Simulation summary

formula  case  method  remark  outward kinetic energy left to the F once it has escaped (estimated after a recoil of 6.778 eV) [eV]  outward kinetic energy left to the F once it has escaped (estimated after a recoil of 8.441 eV) [eV]
H-passivated Si(100)-2×1 (one H on every dimer atom) after H-to-F exchange at an areal density of 1.7 nm⁻²  recoil ejection of F from the surface, momentum imparted along the outward normal to the topmost atom, F, held to the surface by 1 F-Si bond, 1.18 nm² surface cell at 0 K  r2SCAN molecular dynamics  not checked against measurements  0.17  2.11